Calculated properties

Nb35MgN18 (space group Cm) by DFT-r2SCAN -> formation energy -1.03 eV per atom